Calculated properties

| Crystal | Symmetry | System | Functional | Remark | Ionization potential [eV] |
|---|---|---|---|---|---|
| BaZnP(100) surface | #12 | film thickness 11.4 Å | GGA-PBEsol | - | 3.22 |
| Fr$_2$SnI$_4$ | - | (100)-oriented slab, slab thickness of about 9 Å, indexed in the ordered cell, I atoms nearest the surface replaced with Cl | r2SCAN meta-GGA | - | 4.54 |
| Ag$_2$CdGeSe$_3$Te(010) surface | #8 | film thickness 16.8 Å | r2SCAN meta-GGA | - | 5.75 |
| Ag2Al2SSe3 | C2 | (100) surface, 5.4 Å film | rVV10 | - | 6.12 |
| HfSHBr | #160 | nanosheet, 1L | HSE06+D3 | doubtful | 7.21 |
| SrCaZnAs$_2$(110) surface | #36 | film thickness 8.2 Å | DFT-LDA | - | 3.51 |
| HgZn$_2$Te$_3$(010) surface | #44 | film thickness 13.2 Å | HSE06 hybrid DFT | - | 5.46 |
| KMoPO$_5$Cl(100) surface | #129 | film thickness 6.4 Å | GGA-PBEsol | - | 4.72 |
| ZrP2O6F2 | P-3m1 | sheet, 1 layer | vdW-DF2 | - | 8.35 |
| Li$_5$CuO$_4$(100) surface | #12 | film thickness 6.7 Å | HSEsol | - | 6.57 |
| Sc$_2$CF$_2$ | #166 | nanosheet, 1L | rev-vdW-DF2 | - | 5.18 |
| TiSn$_3$S$_7$Se | #6 | nanosheet, 1L | TM | - | 6.20 |